Compound; Space group; Case; Theory; Vacuum work function [eV]; observed
La4SnTe3; Cmmm; (201) surface; DFT (r2SCAN); 2.95; -
iron manganese silicide (Fe2MnSi); F-43m, No. 216; (110)-oriented surface; DFT (r2SCAN); 4.49; -
C15 ScFe2; -; (111)-oriented surface; DFT (r2SCAN); 3.14; -
yttrium cobalt germanide (Y3Co2Ge7); Cmmm, No. 65; (151)-oriented surface, no spin; DFT (r2SCAN); 4.02; -
TiNiSi-type MnCoSi; -; (210)-oriented surface; DFT (r2SCAN); 4.73; -
Sc2Ni2In intermetallic; P4/mbm, No. 127; (211)-oriented surface, no spin; r²SCAN+rVV10; 3.87; -
hcp hafnium; -; (0001)-oriented surface; DFT (r2SCAN); 4.46; Hf (hcp, P63/mmc): work function = 3.9 eV (photoemission)
yttrium zinc germanide (YZnGe); P6_3/mmc, No. 194; (11-28)-oriented surface; r²SCAN+rVV10; 3.94; -
NaAg4Ga2 intermetallic; P4_2/mnm, No. 136; (310)-oriented surface; DFT (r2SCAN); 3.83; -
ScNi2In intermetallic; Fm-3m, No. 225; (221)-oriented surface, no spin; DFT (r2SCAN); 3.64; -
Ti4InC2; Cmcm; (025) surface; DFT (r2SCAN); 3.67; -
strontium copper silicide (SrCu2Si2); I4/mmm, No. 139; (101)-oriented surface; DFT (r2SCAN); 2.30; -
Pd3Pt2 intermetallic; I4/mmm, No. 139; (105)-oriented surface; DFT (r2SCAN); 5.38; -
niobium sulfide (Nb5S2); I4/mmm, No. 139; (001)-oriented surface; r²SCAN+rVV10; 4.22; -
Ti3V2Si3; P63/mcm; (11-22) surface; DFT (r2SCAN); 4.11; -
HfPt8 intermetallic; I4/mmm, No. 139; (411)-oriented surface; r²SCAN+rVV10; 5.27; -
Pr3Mg7In4 intermetallic; C2/m, No. 12; (001)-oriented surface; r²SCAN+rVV10; 3.67; -
L12 Cu3Al; -; (111)-oriented surface; DFT (r2SCAN); 4.86; -
titanium tungsten boride (Ti2WB2); P4/mbm, No. 127; (211)-oriented surface; DFT (r2SCAN); 4.07; -
niobium iron silicide (Nb4Fe4Si7); I4/mmm, No. 139; (310)-oriented surface; DFT (r2SCAN); 4.55; -
scandium nickel silicide (Sc12Ni6Si); Im-3, No. 204; (321)-oriented surface; DFT (r2SCAN); 3.46; -
Pd3Al2 intermetallic; I4/mmm, No. 139; (112)-oriented surface; DFT (r2SCAN); 4.63; -
FeGa intermetallic; P4/mmm, No. 123; (110)-oriented surface; DFT (r2SCAN); 4.50; -
yttrium rhodium gallium germanide (YRhGa3Ge); Cmcm, No. 63; (010)-oriented surface; DFT (r2SCAN); 4.19; -
zirconium sulfide (Zr2S); Pnnm, No. 58; (100)-oriented surface; DFT (r2SCAN); 3.97; -
Ta6Nb5 intermetallic; C2/m, No. 12; (10-1)-oriented surface; r²SCAN+rVV10; 4.40; -
Sr3Pt4Cd7 intermetallic; Immm, No. 71; (013)-oriented surface; DFT (r2SCAN); 2.81; -
NiRu3 intermetallic; P6_3/mmc, No. 194; (10-10)-oriented surface, no spin; DFT (r2SCAN); 4.93; -
actinium gallium telluride (Ac2Ga2Te); R-3m, No. 166; (01-18)-oriented surface; r²SCAN+rVV10; 3.42; -
CsCl-type ThBi; -; (211)-oriented surface; DFT (r2SCAN); 3.64; -
Ti6TlBi intermetallic; Pm-3, No. 200; (111)-oriented surface; DFT (r2SCAN); 3.70; -
Sc2SiS; Cmcm, No. 63; (010)-oriented surface; r²SCAN+rVV10; 3.29; -